Simulation summary

Compound & Symmetry & Functional & Density of states within about 0.2 eV of the Fermi energy [states/eV per atom] \\
\hline
trigonal SnGe2STe2 & P-3m1 & DFT (r2SCAN) & 0.034 \\